- Mn₃FeB₄ (Pm): DFT-LDA magnetization M 0.85 μB/atom
- W2Mo2RuRhCo10 (Imm2): GGA-PBEsol magnetization M 0.14 μB/atom
- (11-20) FeIr₂Pd surface (R-3m), 4.0-Å-thick slab: GGA-PBEsol magnetization M 0.67 μB/atom
- (11-20) FeCo₆Pd surface (P3m1), 6.3-Å-thick slab: r²SCAN magnetization M 1.83 μB/atom